Ba2InF7 [P21/c] by r2SCAN meta-GGA → formation energy -3.7 eV per atom
ScAlP [Cmme, no. 67] by r2SCAN+rVV10 → formation energy -1.1 eV per atom
Ti3MoN4 [Pm-3m] by r2SCAN meta-GGA → mean atomic volume 10 A^3/atom
CaAg4O3 [R-3m, no. 166] by r2SCAN meta-GGA (remark: the magnetic order is undecided) → magnetization M 0.0 μB/atom
Rb8C2I3Br3 [R-3m, no. 166] by r2SCAN meta-GGA → magnetization M 0.0 μB/atom
Mn2RuP3 [Pnma, no. 62] by r2SCAN meta-GGA → max. atomic moment 2.52 μ_B, saturation magnetisation μ_0M_s 0.00 T, spin polarization ratio at the Fermi energy (absolute value) 0.00 %, energy gain of the FM state over the most stable alternative spin configuration -32 meV per magnetic atom
Cu3SnO4 [P-1, no. 2] by r2SCAN+rVV10 → formation energy -1.1 eV per atom
antimony arsenide [R-3m, no. 166] by r2SCAN meta-GGA → magnetization M 0.0 μB/atom
Li23Mg6V3N16 [I-43m, no. 217] by r2SCAN meta-GGA → formation energy -0.8 eV per atom
Co3Au [Pmmn, no. 59] by r2SCAN meta-GGA → volumetric mass density 12.36 g cm⁻³, decomposition energy ΔEd (compound minus competing phases) 135 meV/atom, cohesion energy 4.27 eV per atom, DOS at EF 0.62 per eV per atom
Cr3Zn3C [Fd-3m, no. 227] by r2SCAN meta-GGA → calculated band-gap energy 0.0 eV
Cr2InAs3 [Pmm2, no. 25] by r2SCAN+rVV10 → max. atomic moment 3.31 μ_B, saturation magnetisation μ_0M_s 0.00 T, spin polarization ratio at the Fermi energy (absolute value) 0.00 %, energy gain of the FM state over the most stable alternative spin configuration -76 meV per magnetic atom